Calculated properties

BrH2La (space group R-3m, no. 166)
functional: r2SCAN+rVV10
electron DOS effective mass: 6.1 m_0
effective conduction band density of states (300 K): 3.7e+20 cm⁻³
CB1–CB2 separation: 0.78 eV
effective mass (holes): 0.59 m_0
density-of-states mass m_d* for holes: 1.3 m_0
valence band effective density of states N_v at 300 K: 3.8e+19 cm⁻³

magnesium cadmium selenide MgCdSe2 (space group Pmn21, no. 31)
functional: r2SCAN+rVV10
electron DOS effective mass: 0.15 m_0
effective conduction band density of states (300 K): 1.5e+18 cm⁻³
CB1–CB2 separation: 1.30 eV
effective mass (holes): 0.72 m_0
density-of-states mass m_d* for holes: 2.0 m_0
valence band effective density of states N_v at 300 K: 7e+19 cm⁻³

RbTl2AsBr6 (space group R-3)
functional: r2SCAN+rVV10
electron DOS effective mass: 2.7 m_0
effective conduction band density of states (300 K): 1.1e+20 cm⁻³
CB1–CB2 separation: 0.08 eV
effective mass (holes): 3.7 m_0
density-of-states mass m_d* for holes: 5.0 m_0
valence band effective density of states N_v at 300 K: 2.8e+20 cm⁻³

C3H6LiO7P (space group P-1, no. 2)
functional: r2SCAN+rVV10
electron DOS effective mass: 4.3 m_0
effective conduction band density of states (300 K): 2.3e+20 cm⁻³
CB1–CB2 separation: 0.35 eV
effective mass (holes): 22 m_0
density-of-states mass m_d* for holes: 17 m_0
valence band effective density of states N_v at 300 K: 1.8e+21 cm⁻³

calcium silver bismuth telluride CaAgBiTe3 (space group P21/m, no. 11)
functional: r2SCAN+rVV10
electron DOS effective mass: 0.66 m_0
effective conduction band density of states (300 K): 1.4e+19 cm⁻³
CB1–CB2 separation: 0.13 eV
effective mass (holes): 0.74 m_0
density-of-states mass m_d* for holes: 2.0 m_0
valence band effective density of states N_v at 300 K: 7e+19 cm⁻³

Na3Sr2WO6 (space group C2/m)
functional: r2SCAN+U
electron DOS effective mass: 4.9 m_0
effective conduction band density of states (300 K): 2.7e+20 cm⁻³
splitting between the lowest CB and the next like-spin CB: 0.10 eV
effective mass (holes): 25 m_0
density-of-states mass m_d* for holes: 14 m_0
valence band effective density of states N_v at 300 K: 1.3e+21 cm⁻³

thallium mercury zinc fluoride Tl3Hg2ZnF9 (space group P-3m1, no. 164)
functional: DFT-r2SCAN
electron DOS effective mass: 1.3 m_0
effective conduction band density of states (300 K): 3.9e+19 cm⁻³
CB1–CB2 separation: 1.18 eV
effective mass (holes): 1.0 m_0
density-of-states mass m_d* for holes: 6.9 m_0
valence band effective density of states N_v at 300 K: 4.5e+20 cm⁻³

AsCa4ClTe2 (space group P2/m, no. 10)
functional: r2SCAN+rVV10
electron DOS effective mass: 0.54 m_0
effective conduction band density of states (300 K): 1e+19 cm⁻³
CB1–CB2 separation: 0.00 eV
effective mass (holes): 0.58 m_0
density-of-states mass m_d* for holes: 0.93 m_0
valence band effective density of states N_v at 300 K: 2.3e+19 cm⁻³

sodium strontium tantalum sulfide Na3Sr2TaS6 (space group C2/m, no. 12)
functional: DFT-r2SCAN
electron DOS effective mass: 2.0 m_0
effective conduction band density of states (300 K): 7e+19 cm⁻³
CB1–CB2 separation: 0.16 eV
effective mass (holes): 1.6 m_0
density-of-states mass m_d* for holes: 4.7 m_0
valence band effective density of states N_v at 300 K: 2.5e+20 cm⁻³

radium cobalt tantalum oxide Ra3CoTa2O9 (space group P-3m1, no. 164)
functional: r2SCAN+U
electron DOS effective mass: 1.5 m_0
effective conduction band density of states (300 K): 4.5e+19 cm⁻³
splitting between the lowest CB and the next like-spin CB: 0.73 eV
effective mass (holes): 5.4 m_0
density-of-states mass m_d* for holes: 4.7 m_0
valence band effective density of states N_v at 300 K: 2.6e+20 cm⁻³

calcium bismuth oxide CaBi2O4 (space group Cm, no. 8)
functional: DFT-r2SCAN
electron DOS effective mass: 3.6 m_0
effective conduction band density of states (300 K): 1.7e+20 cm⁻³
CB1–CB2 separation: 0.14 eV
effective mass (holes): 3.0 m_0
density-of-states mass m_d* for holes: 6.1 m_0
valence band effective density of states N_v at 300 K: 3.8e+20 cm⁻³

C7H3NO6U (space group P21/c)
functional: r2SCAN+rVV10
electron DOS effective mass: 29 m_0
effective conduction band density of states (300 K): 4e+21 cm⁻³
CB1–CB2 separation: 0.00 eV
effective mass (holes): 5.2 m_0
in-plane effective mass of holes: 4.4 m_0
density-of-states mass m_d* for holes: 4.7 m_0

EuGe2O7Sc (space group C2, no. 5)
functional: DFT-r2SCAN
electron DOS effective mass: 10 m_0
effective conduction band density of states (300 K): 8.3e+20 cm⁻³
splitting between the lowest CB and the next like-spin CB: 3.71 eV
opposite-spin CB edge relative to the overall CB minimum: 3.77 eV
effective mass (holes): 7.0 m_0
density-of-states mass m_d* for holes: 7.2 m_0

C2H7N5O4 (space group P21/c)
functional: r2SCAN+rVV10
electron DOS effective mass: 17 m_0
effective conduction band density of states (300 K): 1.8e+21 cm⁻³
CB1–CB2 separation: 0.00 eV
effective mass (holes): 13 m_0
density-of-states mass m_d* for holes: 12 m_0
valence band effective density of states N_v at 300 K: 1.1e+21 cm⁻³

Cs3NiCl5 (space group P-1)
functional: r2SCAN+U+rVV10
electron DOS effective mass: 31 m_0
effective conduction band density of states (300 K): 4.4e+21 cm⁻³
splitting between the lowest CB and the next like-spin CB: 0.02 eV
effective mass (holes): 4.9 m_0
density-of-states mass m_d* for holes: 7.6 m_0
valence band effective density of states N_v at 300 K: 5.3e+20 cm⁻³

promethium yttrium chloride PmYCl3 (space group C2/m, no. 12)
functional: r2SCAN+rVV10
electron DOS effective mass: 4.0 m_0
effective conduction band density of states (300 K): 2e+20 cm⁻³
CB1–CB2 separation: 0.06 eV
effective mass (holes): 2.4 m_0
density-of-states mass m_d* for holes: 5.6 m_0
valence band effective density of states N_v at 300 K: 3.3e+20 cm⁻³